Task: estimate the LDA result for YTeBr (Pmmn).
Answer: calculated lowest direct band-gap energy E_dir 1.125 eV

Q: What does r²SCAN give for EuIn2O4I (P4/mmm)?
A: The softest optical mode frequency at q = 0 (negative if unstable) is -61.33 cm-1.

Q: What does EAM (force field) give for hexagonal MoAl3 intermetallic (P6_3/mmc) (remark: doubtful: the cell is unstable against strain in DFT)?
A: The G_Hill is 23.03 GPa, the E_VRH is 62.00 GPa, the elastic constant C11 is 111.8 GPa, the elastic constant C12 is 55.16 GPa, the elastic constant C13 is 36.38 GPa and the elastic constant C33 is 124.3 GPa.

Q: What does r²SCAN give for tetragonal TiNi6In intermetallic (P4/mmm)?
A: The formation energy is -0.26 eV/atom.